Calculated properties

| Compound | Symmetry | Theory | Result |
|---|---|---|---|
| Pd2Au3In2 | C2/m, monoclinic | r2SCAN meta-GGA | ρλ along the worst axis 14.3 ×10⁻¹⁶ Ω m² |
| YAu2InGa | P4/nmm, tetragonal | r2SCAN meta-GGA | ρλ along the worst axis 14.4 ×10⁻¹⁶ Ω m² |
| CuAgZn5 | P4/mmm | r2SCAN meta-GGA | ρλ along the worst axis 9.17 ×10⁻¹⁶ Ω m² |
| Ca2Zn5Si3 | P-4m2 | r2SCAN meta-GGA | ρλ along the worst axis 51.7 ×10⁻¹⁶ Ω m² |
| Cr2NiPt5 | Pbam, orthorhombic | r2SCAN meta-GGA | ρλ along the worst axis 14.4 ×10⁻¹⁶ Ω m²; current spin polarization 29 % |
| ThPa2O6 | P-3m1, trigonal | r2SCAN meta-GGA | ρλ along the worst axis 800 ×10⁻¹⁶ Ω m²; current spin polarization 100 % |
| NbRu2Pt | P4/mmm, tetragonal | r2SCAN meta-GGA | ρλ along the worst axis 9.48 ×10⁻¹⁶ Ω m² |
| Sc8P3NS4 | R-3m | r2SCAN meta-GGA | ρλ along the worst axis 23.6 ×10⁻¹⁶ Ω m² |
| Mn2VAl | P4/mmm, tetragonal | r2SCAN meta-GGA | ρλ along the worst axis 21.0 ×10⁻¹⁶ Ω m²; current spin polarization 97 % |
| BaPt2Ge | Pnma, orthorhombic | r2SCAN meta-GGA | ρλ along the worst axis 53.7 ×10⁻¹⁶ Ω m² |
| BaNi2SnSb | P4/nmm, tetragonal | r2SCAN meta-GGA | ρλ along the worst axis 26.6 ×10⁻¹⁶ Ω m² |
| Ni2CrSe4 | Imma, orthorhombic | r2SCAN meta-GGA | ρλ along the worst axis 35.3 ×10⁻¹⁶ Ω m²; current spin polarization 32 % |